DFT results

Formula  Method  Remark  Result
orthorhombic K2SO4 (100) with a hexagonal Ti2AlN (0001) overlayer  r2SCAN+rVV10  this method failed a lab check: work of separation  work of separation W_sep 0.528 J/m²
hexagonal SrAs (10-10) with a tetragonal SrMoO4 (101) overlayer  r2SCAN+rVV10  -  work of separation W_sep 0.703 J/m²; minimum interfacial distance 2.59 Å; interface dipole barrier -1.05 eV
hexagonal SrIn2P2 (0001) with a cubic LaRh2 (111) overlayer  r2SCAN+rVV10  this method failed a lab check: work of separation  work of separation W_sep 2.65 J/m²
cubic Ge (110) with a cubic GaN (110) overlayer  r2SCAN+rVV10  -  work of separation W_sep 1.81 J/m²; minimum interfacial distance 1.94 Å; interface dipole barrier -0.491 eV
tetragonal CuGaSe2 (110) with a rhombohedral RbTmO2 (10-11) overlayer  r2SCAN+rVV10  -  work of separation W_sep 1.10 J/m²; minimum interfacial distance 1.84 Å; interface dipole barrier -3.44 eV
Cmc21 MoP2(111) on R-3m Bi2Te3(0001)  r2SCAN+rVV10  this method failed a lab check: work of separation  work of separation W_sep 0.554 J/m²
cubic Rh2P (100) with a tetragonal CoGa3 (001) overlayer  r2SCAN+rVV10  -  work of separation W_sep 4.52 J/m²; minimum interfacial distance 2.43 Å; contact potential Vc -0.316 eV
hexagonal GaS (0001) with a cubic TiN (100) overlayer  r2SCAN+rVV10  this method failed a lab check: work of separation  work of separation W_sep 0.647 J/m²